PdGeS₃ in C2/m by LDA => onset of strong absorption (10 per μm) 1.844 eV, reflectance at 589 nm 35.61 %, refractive index at 589 nm 3.743, extinction coefficient at 589 nm 0.869, refractive index at 193 nm 2.054, extinction coefficient at 193 nm 1.763